First-principles data

We ran PBEsol on TiCuB (Cmcm) (-1.5% biaxial strain in the (001) plane) and found that its lowest optical phonon frequency at Γ (imaginary shown as negative) is 192.4 1/cm. When Ag₂TiSe₃ (Imm2) (lattice fixed to that of Ag₂SnSe₃) is calculated with r2SCAN, the lowest optical phonon frequency at Γ (imaginary shown as negative) is 37.61 1/cm. When Zr₃SeS₅ (R3) (biaxially strained by +1% in the (0001) plane, cell otherwise fixed) is calculated with HSE06+D3, the lowest optical phonon frequency at Γ (imaginary shown as negative) is 65.06 1/cm. We ran PBEsol on KTaF₆ (P4₂/mcm) and found that its lowest optical phonon frequency at Γ (imaginary shown as negative) is 18.91 1/cm, its mean high-frequency relative permittivity is 2.045, its n_avg (long-wavelength limit, mean over directions) is 1.430 and its optical birefringence (extraordinary minus ordinary) is 0.006. We ran PBEsol on Ti₄MoIr₃ (I4/mmm) and found that its lowest optical phonon frequency at Γ (imaginary shown as negative) is 100.8 1/cm, its phonon-limited basal-plane resistivity at 300 K is 24.39 micro-ohm cm, its c-axis resistivity due to electron-phonon scattering at 300 K is 36.02 micro-ohm cm, its electron-phonon coupling constant λ is 0.408 and its electronic MFP λe (T = 300 K) is 5.921 nm. When WRuAl₂ (I4/mmm) is calculated with MACE-MPA-0 (machine-learned potential), the lowest optical phonon frequency at Γ (imaginary shown as negative) is 18.59 1/cm. We ran WC on MgCd₂Se₃ (Cmc2₁) and found that its lowest optical phonon frequency at Γ (imaginary shown as negative) is 33.14 1/cm. When Cu₃BiS₂Te₂ (Cmm2) is calculated with PET-OMat-S (machine-learned potential), the lowest optical phonon frequency at Γ (imaginary shown as negative) is -46.93 1/cm.